Calculated properties

Task: estimate the r2SCAN molecular dynamics result for the recoil ejection of Al from the surface of clean AlN(10-10) surface (Al atom held by 3 Al-N bonds to the surface, 0.21 Å below the outermost atom, recoil direction 50° from the outward normal with random open azimuth, 0.93 nm² cell, 0 K) (remark: not checked against measurements).
Answer: estimated asymptotic outward kinetic energy of Al for an initial recoil energy of 22.91 eV 0.23 eV, estimated asymptotic outward kinetic energy of Al for an initial recoil energy of 24.17 eV 0.71 eV and estimated asymptotic outward kinetic energy of Al for an initial recoil energy of 26.02 eV 1.65 eV